First-principles data

bare Co(0001) as against amorphous SiO2 with 4.1 × 10¹⁴ OH/cm², initial uptake of HfCl4 after the inhibitor aniline (100 Pa; a full layer wherever it stays), precursor gas at 10 Pa by transition-state theory on r2SCAN+rVV10 (no better than guessing on published processes) (remark: this method missed its lab check on sticking probabilities; first steps on ideal surfaces, not a film's selectivity; one patch of a glass that a learned potential made; the limits are for a further step that takes 1 s or no time; the slab has a lower form; this approach missed its lab check on selectivity; uptake on Co(0001) may be too high) => lower limit of log_10[R_uptake(Co(0001))/R_uptake(SiO2)] at 350 °C -2.1, upper limit of log10 of the uptake rate on Co(0001) over that on SiO2 at 350 °C 0.0